First-principles data

transition-state theory on rev-vdW-DF2//r2SCAN+rVV10 gives the etch step *In + *OH + HF(g) → *In-F + H2O(g) (HF turning OH into H2O, with its F going to In; once the site has reacted with 1 HF) on bare amorphous InGaZnO4 (1.16 nm² cell) (remark: not checked against measurements; one patch of a glass that a learned potential made; the products lie above the transition state) a log10 of the reaction rate per free site (s⁻¹) from the gas at 1 Torr and 250 °C of 4.0, a log10 of the reaction rate per free site (s⁻¹) from the gas at 1 Torr and 600 °C of 3.3, a log10 k (k in s⁻¹) at 25 °C, starting from the adsorbed state of 8.9, a log10 k (k in s⁻¹) at 250 °C, starting from the adsorbed state of 10.1 and a log10 k (k in s⁻¹) at 600 °C, starting from the adsorbed state of 10.7.